[B3LYP-D4/C-PCM] the fourth transition state in the aqueous oxidation of the Si-Si bond of Si(SiH3)F2-SiH3 (a cluster model of silicon) by HO2⁻, 3 further explicit waters, etchant at 1 mol/L, multistep oxidation; at this point: Si-O forms, Si-Si breaks, O-O breaks and H transfer: d(Si–Si) for the bond to the leaving group = 2.484 Å, unsigned wavenumber of the imaginary mode = 383 cm⁻¹
[B3LYP-D4/C-PCM] third transition state in the aqueous cleavage of the Si-Si bond of SiHF-Si on an edge of a ten-atom cage cut from silicon and capped with H, as on a (100) face (a cluster model of silicon) by water, 3 further explicit waters, in pure water, associative path; at this point: 2 H transfers: d(Si–Si) for the bond to the leaving group = 4.198 Å, unsigned wavenumber of the imaginary mode = 914 cm⁻¹
[ωB97X-D3(BJ)] the reactant complex of the gas-phase oxidative addition Ru(tmm)(CO)2 + Si2H6 → Ru(SiH3)2(tmm)(CO)2, singlet; tmm: trimethylenemethane: bond length d_Si–Si of the cleaving bond = 2.32 Å, Mayer index for the Si–Si bond that undergoes scission = 0.94, ruthenium–silicon distance of the shorter bond formed during the reaction = 2.50 Å, MBO of the shorter Ru–Si bond formed by the reaction = 0.54, internuclear distance R(Ru–Si) for the longer bond formed on going from reactants to products = 3.87 Å, Mayer bond order (MBO) of the longer Ru–Si bond made in the reaction = 0.02
[B3LYP-D4/C-PCM] first transition state in the aqueous oxidation of the Si-Si bond of SiH(OSiH3)(SiH3)-SiH3 (a cluster model of silicon's native oxide) by peracetic acid, 3 further explicit waters, etchant at 1 mol/L, multistep oxidation; at this point: Si-O forms and 2 H transfers: d(Si–Si) for the bond to the leaving group = 2.355 Å, unsigned wavenumber of the imaginary mode = 389 cm⁻¹, silicon–oxygen separation along the forming bond = 2.087 Å, angle between the incoming and leaving groups at the reaction center = 87 degrees